Simulation summary

Q: What does r²SCAN give for a (100)-oriented WHfO4 surface (#47) (film thickness 7.6 Å)?
A: The work function is 3.46 eV.

Q: What does r²SCAN give for a (11-20)-oriented HfMoN2 surface (#187) (film thickness 6.0 Å) (remark: doubtful: it includes the strain energy of another functional's geometry)?
A: The specific surface energy is 1.75 J m⁻².

Q: What does rev-vdW-DF2 give for a neutral Re vacancy in ReNCl4 (I4) (24-atom cell)?
A: The calculated largest gap near EF is 0.688 eV and the calculated highest occupied to lowest unoccupied eigenvalue gap is 0.119 eV.

Q: What does r²SCAN give for a neutral Cd vacancy (site 2 of 2) in CdZn3O4 (Cm) (32-atom cell)?
A: The total magnetic moment per cell is 1.97 μ_B and the largest atomic spin magnetic moment is 0.406 μ_B.

Q: What does PBEsol give for a Pt substitutional on Au (Pt_Au) in PdAu (#166) (25% Pt doping, in-plane biaxial strain of +1%, (0001) orientation (pseudocubic {111}))?
A: The lattice parameter a is 2.846 Å, the cell length c is 13.44 Å, the average nearest-neighbor distance at the 12-coordinate dopant site is 2.811 Å and the ΔV/V (per-atom volumes) is -1.066 %.

Q: What does r²SCAN give for a (11-20)-oriented Ti2Co3Al3 surface (#160) (film thickness 4.1 Å) (remark: doubtful)?
A: The magnetic moment is 0.68 μB/atom.

Task: estimate the SCAN result for Ga substituting for Ge in GeSi2N4 (Cc) (1 in 4) (remark: doubtful: it includes the strain energy of another functional's geometry).
Answer: energy of substitution 0.75 eV

Q: What does PBEsol give for a 2D form of Hf2ZrS6?
A: The conduction band minimum below the vacuum level is 5.25 eV.

Task: estimate the rSCAN result for Se substituting for P in Mg3P2 (Pn-3m) (25% Se).
Answer: calculated largest gap near EF 0.957 eV and calculated highest occupied to lowest unoccupied eigenvalue gap 0.000 eV
Measurements on undoped Mg3P2 (Ia-3) find a band gap of 1.6 eV (approximate value).

Q: What does PET-OMat-S (machine-learned potential) give for a (110)-oriented WMoGe2Si2 surface (#12) (film thickness 12.2 Å)?
A: The specific surface energy is 1.69 J m⁻².

Q: What does PW91 give for the (001) surface of rock-salt ScN (Fm-3m) (4.5 Å film)?
A: The calculated direct gap Eg,dir is 0.457 eV.
In the lab, bulk ScN (rock-salt, Fm-3m) shows a smallest direct gap of 2.1 eV.

Q: What does SevenNet-0 (machine-learned potential) give for the (100) surface of HfNiSi2 (Pmn21) (3.8 Å film)?
A: The specific surface energy is 1.28 J m⁻².

Task: estimate the LDA result for a N substitutional on Se (N_Se) in Sn3SeTe2 (#164) (site fraction 1/4) (remark: doubtful).
Answer: energy of substitution 1.97 eV

Task: estimate the PBEsol result for a (11-20)-oriented PtSeTe surface (#156) (film thickness 3.9 Å).
Answer: conduction band minimum below the vacuum level 4.06 eV

Task: estimate the PBEsol result for MgHg2Zn3O6 (#5).
Answer: mean interatomic distance between magnesium and its 4 nearest neighbouring atoms 1.986 Å and mean interatomic distance between mercury and its 4 nearest neighbouring atoms 2.248 Å

Q: What does PBE give for Na3LiF4 (#221)?
A: The highest phonon frequency at q = 0 for the cell used in the calculation is 336.0 cm^-1.

Task: estimate the PBEsol result for Ba2Sr2Mg2P3Cl3 (#8).
Answer: E_f -1.35 eV/atom

Task: estimate the PBEsol result for a Cu substitutional on Ni (Cu_Ni) (next to 4 B, 3 Co and 8 Ni) in CoNi3B2 (#42) (8.33% Cu-doped).
Answer: density of electronic states g(E) within roughly 0.4 eV on either side of the Fermi level 0.764 states/eV per atom, spin polarization ratio near the Fermi energy -5.07 % and largest atomic spin magnetic moment 0.368 μ_B

Q: What does PBEsol give for SnGeTe2 (#8)?
A: The mean atomic volume is 28.6 A^3/atom.

Task: estimate the PBEsol result for a Bi substitutional on Ge (Bi_Ge) (next to 3 Si and 1 Sn) in SnSi2CGe2 (#156) (site fraction 1/8).
Answer: lattice parameter a 3.837 Å, cell length c 9.439 Å, average nearest-neighbor distance at the 4-coordinate dopant site 2.669 Å and ΔV/V (per-atom volumes) 3.033 %

Q: What does vdW-DF-cx give for a neutral S vacancy (V_S) in WS2 (#194) ((0001)-oriented, in-plane biaxial strain of -1.5%, supercell size 24 atoms)?
A: The calculated largest gap near EF is 0.502 eV and the calculated highest occupied to lowest unoccupied eigenvalue gap is 0.502 eV.
In experiments on undoped WS2 (2H, P63/mmc), the band gap is 1.35 eV (single crystal, 300 K, indirect, optical absorption).

Task: estimate the PBEsol result for neutral antisite Se on the S sublattice (Se_S) (site 2 of 3) in Cd5S3SeTe (#8) (30-atom host supercell, chemical potentials taken from the elemental phases).
Answer: defect formation enthalpy ΔHf 0.12 eV

Q: What does PBEsol+D3(BJ) give for a 2D form of Sn2S3Se (#8) (2 monolayers) (remark: doubtful)?
A: The E_vac − E_VBM is 6.47 eV.

Task: estimate the PBE result for a (10-11)-oriented TiO2 surface (#180) (film thickness 7.8 Å).
Answer: E_vac − E_VBM 7.88 eV
Experiment gives TiO2 (phase not stated) an ionisation energy of 7.3 eV.